DFT-r2SCAN predicts that rhombohedral Rh-Al compound RhAl [R-3m] has a unit-cell parameter a of 4.209 Å, a lattice parameter c of 5.160 Å, a density of 8.172 g/cm³, a ⟨dNN⟩ of 2.578 Å and an average distance from Rh to its 8 nearest neighbors of 2.578 Å. When RhAl (Pm-3m) is measured, the density is 8.1 g/cm³ (X-ray).